DFT results

Compound	Case	Functional	Remark	Result
amorphous SiO2 with 4.1 OH per nm²	band of the antisymmetric C-H stretch of CH2 bonded to C and N (2 modes per cell) at the reacting site before the step O-H* + O-Hf(NEtMe)3* → (O)2Hf(NEtMe)2* + HNEtMe (earlier: Hf(NEtMe)4 binds at O-H and loses NEtMe as HNEtMe), 1.5 nm² cell	rev-vdW-DF2	such values missed their lab check in r2SCAN+rVV10; one small patch, and a learned potential made the glass	mean harmonic wavenumber weighted by IR intensity 2878 cm-1
clean Si(001)-2×1	band of the bend of SiH bonded to two Si and Sn (the lower in wavenumber of 2 such; one mode per cell) at the reacting site after the step SiH4(g) → SiH3* + H* (at the two atoms of one dimer (bare Si and bare Sn)), 2.4 nm² cell	DFT (PBEsol)	the product may have lower forms	harmonic vibrational frequency 543 cm-1